First-principles data

Q: What does GW (G0W0 from PBE) give for the zirconium tin oxide ZrSnO4 (space group Cmmm)?
A: The computed band gap is 3.44 eV.

Task: estimate the HSE06@PBE result for the indium gallium aluminum phosphide InGa2Al3P6 (space group Cm) ([001] axis strained uniaxially by +1.6%).
Answer: computed band gap 2.12 eV

Q: What does GW (G0W0 from PBE) give for LiI (lithium iodide) (space group Fm-3m) (-2% biaxial strain parallel to (001))?
A: The computed band gap is 5.87 eV.
Experimentally, unstrained LiI (NaCl structure, Fm-3m) has a band gap of 6.1 eV.

Task: estimate the DFT (PBEsol) result for ordered InSe0.25S0.75 (space group Pm) (shear strain of +2.4% between the [001] and [010] directions) (remark: doubtful: the k-points may have missed a band edge, or a crossing of bands).
Answer: computed band gap 0.78 eV